Calculated properties

| crystal | space group | case | functional | result |
|---|---|---|---|---|
| orthorhombic Au2 Mo1 O4 | C222 | - | HSE06 | calculated band gap 0.6 eV |
| triclinic Cu1 In4 Se6 | P1 | - | HSE06 | calculated least direct gap 1.66 eV; calculated band gap with spin-orbit coupling 1.59 eV |
| cubic Au1 Ba2 P1 | Fm-3m | temperature: 600, bands: hse06, carriers: electrons, doping: 19 | AMSET without the carriers' screening of phonons (r²SCAN's bands fitted to HSE06's, with spin-orbit coupling) | Seebeck coefficient with 10¹⁹ electrons per cm³ at 600 K by AMSET -352 μV/K; peak power factor with electrons at 600 K by AMSET 50.1 μW/(cm K²); peak power factor with electrons at 600 K by AMSET along the best axis 50.1 μW/(cm K²); ratio of the best axis's peak power factor with electrons at 600 K by AMSET to the worst axis's at that doping 1.0; peak figure of merit with electrons at 600 K for an assumed lattice 1.41 |
| orthorhombic Hf1 O3 Rb2 | Cmc2₁ | - | r²SCAN, of the electrons alone, at long wavelengths | refractive index 1.617; birefringence 0.008 |
| hexagonal N6 Ta4 Zr1 | P6₃22 | (11-22) surface | r2SCAN | work function 4.0 eV |
| tetragonal Ag2 Ge1 Mg1 Te4 | I-42m | temperature: 900, bands: hse06, doping: 19 | Boltzmann transport at a constant relaxation time (r²SCAN's bands fitted to HSE06's, with spin-orbit coupling) | Seebeck coefficient with 10¹⁹ holes per cm³ at 900 K from the bands alone 416 μV/K; conductivity mass with 10¹⁹ holes per cm³ at 900 K 0.68 mₑ; complexity factor with 10¹⁹ holes per cm³ at 900 K 1.6; peak power factor with holes at 900 K for 10 fs 40.6 μW/(cm K²); peak power factor with holes at 900 K for 10 fs along the best axis 50.1 μW/(cm K²); ratio of the best axis's peak power factor with holes at 900 K to the worst axis's at that doping 2.2 |
| orthorhombic Fe1 Li2 O4 Rh1 | Imma | gap: HSE06, wavelength: 193, thickness: 500 | r²SCAN+U | calculated Kane energy of the transition across the least direct gap 0.05 eV |
| orthorhombic Ba1 O4 Zn3 | Cmc2₁ | - | r2SCAN | net moment 0.0 μB/atom |
| ZnZr2WO8 | I-42m | - | PBEsol | net moment 0.0 μB/atom |
| tetragonal F4 Fe1 | I4₁md | - | HSE06 | volume 13 Å³/atom |
| orthorhombic Ba3 Br2 Sn1 Te4 | Cmc2₁ | - | r2SCAN | volume 43 Å³/atom |
| cubic Nb1 Ru2 Ti1 | Fm-3m | (211) surface | PBEsol | surface energy 2.6 J/m2 |
| rhombohedral C3 N2 Nb2 Ti3 | R-3m | spin-orbit: if heavy | linear response in r²SCAN | electron-phonon coupling λ 0.72 |
| orthorhombic ordered Hg₀.₅Zn₀.₅Se | Pna2₁ | temperature: 600, bands: hse06, carriers: electrons, doping: 19 | perturbation theory (r²SCAN) | electronic permittivity, as AMSET was given it 8.6 |
| BaSr2Ge3O9 | P-1 | - | r2SCAN | calculated band gap 4.0 eV |
| vaterite LuBO₃ | C2/c | - | r²SCAN, harmonic | lowest optical phonon at Γ (negative if imaginary) by r2SCAN 77 cm⁻¹; highest phonon at Γ without the LO shift by r2SCAN 1224 cm⁻¹; lowest phonon among the waves that double the cell (negative if imaginary) by r2SCAN 65 cm⁻¹; most imaginary phonon (negative, or 0 if there is none) by r2SCAN 0 cm⁻¹; top of the phonon spectrum by r2SCAN 1224 cm⁻¹; mean phonon frequency by r2SCAN 509 cm⁻¹ |
| Si6As8Se3 | P31m | - | r²SCAN+D4 | density 4.05 g/cm³; energy above competing phases 49 meV/atom |
| tetragonal Hg1 In2 P4 Sn1 | I-42m | (103) surface | r2SCAN | surface energy 0.7 J/m2 |
| MgO | P63/mmc | - | r2SCAN | net moment 0.0 μB/atom |
| cubic Ag1 Cd3 | Pm-3m | (111) surface | r2SCAN | work function 4.2 eV |
| tetragonal Al2 O6 W1 | P4₂/mnm | - | Meep, on r²SCAN+U with the gap of HSE06 | wire-grid extinction ratio at 193 nm 12.3 dB; wire-grid transmittance at 193 nm 27 % |
| rhombohedral Ba2 Na1 O12 Sr1 Ta2 Ti2 | R-3m | - | r2SCAN | density 6.73 g/cm³; energy above competing phases 13 meV/atom; cohesive energy 6.56 eV/atom; states at Fermi level 0.12 per eV per atom |
| Cs2KSb | F-43m | - | r²SCAN+rVV10 | density 4.10 g/cm³; energy above competing phases 12 meV/atom; cohesive energy 1.89 eV/atom |
| NbSbO5 | P-1 | temperature: 300 | HSE06 | lattice thermal conductivity in its best direction at 300 K by the Boltzmann equation in HSE06 18.32 W/(m K); mean lattice thermal conductivity with one isotope of each element at 300 K by the Boltzmann equation in HSE06 14.45 W/(m K); share of the heat-carrying phonons' scattering that is by four-phonon collisions at 300 K by the Boltzmann equation in HSE06 3.0 %; free path beyond which half of the heat is carried at 300 K by the Boltzmann equation in HSE06 67.2 nm; lattice thermal conductivity along a at 300 K by the Boltzmann equation in HSE06 14.50 W/(m K); lattice thermal conductivity along b at 300 K by the Boltzmann equation in HSE06 16.94 W/(m K) |